Simulation summary

r²SCAN gives Ti2AlN (R-3m) a colour CIELAB (L*) of 77, a colour CIELAB (a*) of -1, a colour CIELAB (b*) of -2 and a colour CIELAB (C*) of 2.

r²SCAN gives Hf2V3Ru (R-3m) a colour CIELAB (L*) of 84, a colour CIELAB (a*) of 2, a colour CIELAB (b*) of 4 and a colour CIELAB (C*) of 5.

r²SCAN predicts that MoPt3 (P4/mmm) has a colour CIELAB (L*) of 86, a colour CIELAB (a*) of 2, a colour CIELAB (b*) of 1 and a colour CIELAB (C*) of 2.

r2SCAN+rVV10 gives SrAgTe2 (I4/mmm) a colour CIELAB (L*) of 51, a colour CIELAB (a*) of 5, a colour CIELAB (b*) of -15 and a colour CIELAB (C*) of 16.

r²SCAN predicts that IrPtB (Fdd2) has a colour CIELAB (L*) of 77, a colour CIELAB (a*) of 1, a colour CIELAB (b*) of 1 and a colour CIELAB (C*) of 2.

r²SCAN predicts that Sc3ZrC2Se2 (P3m1) has a colour CIELAB (L*) of 70, a colour CIELAB (a*) of 1, a colour CIELAB (b*) of 3 and a colour CIELAB (C*) of 4.

r²SCAN gives Cu2Au5Zn (I4/mmm) a colour CIELAB (L*) of 84, a colour CIELAB (a*) of 4, a colour CIELAB (b*) of 15 and a colour CIELAB (C*) of 16.

r²SCAN predicts that BaAl5 (P6/mmm) has a colour CIELAB (L*) of 85, a colour CIELAB (a*) of -1, a colour CIELAB (b*) of -5 and a colour CIELAB (C*) of 5.

r²SCAN gives SrAl3Ge3 (R-3) a colour CIELAB (L*) of 66, a colour CIELAB (a*) of -4, a colour CIELAB (b*) of -7 and a colour CIELAB (C*) of 8.

r²SCAN gives Sr2Pt4AgGa3 (P-4m2) a colour CIELAB (L*) of 80, a colour CIELAB (a*) of 0.00, a colour CIELAB (b*) of 7 and a colour CIELAB (C*) of 7.

r²SCAN predicts that YbNi4As2 (P42/mnm) has a colour CIELAB (L*) of 77, a colour CIELAB (a*) of -2, a colour CIELAB (b*) of 8 and a colour CIELAB (C*) of 8.

r²SCAN predicts that Er2Ni12As7 (P-6) has a colour CIELAB (L*) of 74, a colour CIELAB (a*) of 2, a colour CIELAB (b*) of 7 and a colour CIELAB (C*) of 7.